crystal	symmetry	system	functional	HSE06 frequency of the softest zone-centre optic mode (negative when imaginary) [1/cm]	HSE06 highest zone-center phonon frequency without the non-analytical correction [1/cm]	HSE06-calculated lowest vibrational frequency among modes that double the unit cell (negative for an unstable mode) [1/cm]	largest imaginary phonon frequency (HSE06, given as negative, 0 if none) [1/cm]	HSE06 maximum phonon frequency ω_max [1/cm]	mean phonon wavenumber at the HSE06 level [1/cm]
trigonal Li₅NpO₆	P3₁12, no. 151	element: Np	harmonic phonons in HSE06 (as a correction to r²SCAN's)	55	774	30	0	781	347